Computed values

HSE06 on r2SCAN+rVV10 geometries run on layered hexagonal (held flat) AlN with Sc on 25% of the cation sites, stress-free, one quasi-random Al36Sc12N48 cell (remark: not checked against measurements) finished: VBM relative to wurtzite, aligned at the anions = 1.33 eV, conduction-band offset relative to the wurtzite phase, aligned at the anions = -0.40 eV
HSE06 on r2SCAN+rVV10 geometries run on magnesium and tantalum co-doped AlN, hexagonal BN-like polymorph with planarity enforced, 25% and 12.5% of cation sites respectively, unstressed, disorder represented by a single Al30Mg12Ta6N48 quasirandom cell (remark: not checked against measurements) finished: VBM relative to wurtzite, aligned at the anions = 0.10 eV, conduction-band offset relative to the wurtzite phase, aligned at the anions = -0.67 eV
HSE06 on r2SCAN+rVV10 geometries run on rock salt-type GaN:Lu (25% of cations), unstressed, disorder represented by a single Ga36Lu12N48 quasirandom cell (remark: not checked against measurements) finished: VBM relative to wurtzite, aligned at the anions = 0.56 eV, conduction-band offset relative to the wurtzite phase, aligned at the anions = -0.18 eV
HSE06 on r2SCAN+rVV10 geometries run on zb-GaN:Mg,Ta with Mg on 25% and Ta on 12.5% of cation sites, unstressed, disorder represented by a single Ga30Mg12Ta6N48 quasirandom cell (remark: not checked against measurements) finished: VBM relative to wurtzite, aligned at the anions = 0.02 eV, conduction-band offset relative to the wurtzite phase, aligned at the anions = -0.35 eV
HSE06 on r2SCAN+rVV10 geometries run on zinc blende Al0.67Sc0.33N doped with 8.33% Ga on the cation sites, unstressed, disorder represented by a single Al28Sc16Ga4N48 quasirandom cell (remark: not checked against measurements) finished: VBM relative to wurtzite, aligned at the anions = -0.16 eV, conduction-band offset relative to the wurtzite phase, aligned at the anions = -0.67 eV
HSE06 on r2SCAN+rVV10 geometries run on Cr-doped layered hexagonal AlN (33.3% of cation sites, layers held flat), unstressed, disorder represented by a single Al32Cr16N48 quasirandom cell (remark: not checked against measurements; an electronic state is unsure) finished: VBM relative to wurtzite, aligned at the anions = -0.58 eV, conduction-band offset relative to the wurtzite phase, aligned at the anions = 0.29 eV
HSE06 on r2SCAN+rVV10 geometries run on Ca-doped layered hexagonal ZnO (25% of cation sites, layers held flat), unstressed, disorder represented by a single Zn36Ca12O48 quasirandom cell (remark: not checked against measurements) finished: VBM relative to wurtzite, aligned at the anions = 0.11 eV, conduction-band offset relative to the wurtzite phase, aligned at the anions = 0.02 eV
HSE06 on r2SCAN+rVV10 geometries run on rock salt-type GaN:Sc (8.33% of cations), unstressed, disorder represented by a single Ga44Sc4N48 quasirandom cell (remark: not checked against measurements) finished: VBM relative to wurtzite, aligned at the anions = 0.36 eV, conduction-band offset relative to the wurtzite phase, aligned at the anions = -1.03 eV
HSE06 on r2SCAN+rVV10 geometries run on rock salt AlN with Yb on 33.3% of the cation sites, stress-free, one quasi-random Al32Yb16N48 cell (remark: not checked against measurements; 4f levels left out) finished: VBM relative to wurtzite, aligned at the anions = 0.97 eV, conduction-band offset relative to the wurtzite phase, aligned at the anions = -0.54 eV
HSE06 on r2SCAN+rVV10 geometries run on layered hexagonal (held flat) Ga0.75Sc0.25N with Lu on 8.33% of the cation sites, stress-free, one quasi-random Ga32Sc12Lu4N48 cell (remark: not checked against measurements) finished: VBM relative to wurtzite, aligned at the anions = 0.84 eV, conduction-band offset relative to the wurtzite phase, aligned at the anions = -0.10 eV
HSE06 on r2SCAN+rVV10 geometries run on Lu-doped layered hexagonal Ga0.75Sc0.25N (16.7% of cation sites, layers held flat), unstressed, disorder represented by a single Ga28Sc12Lu8N48 quasirandom cell (remark: not checked against measurements) finished: VBM relative to wurtzite, aligned at the anions = 0.91 eV, conduction-band offset relative to the wurtzite phase, aligned at the anions = -0.11 eV
HSE06 on r2SCAN+rVV10 geometries run on zinc blende AlN with Li on 4.17% of the cation sites and Ti on 8.33% of the cation sites, stress-free, one quasi-random Al42Ti4Li2N48 cell (remark: not checked against measurements) finished: VBM relative to wurtzite, aligned at the anions = 0.17 eV, conduction-band offset relative to the wurtzite phase, aligned at the anions = -1.02 eV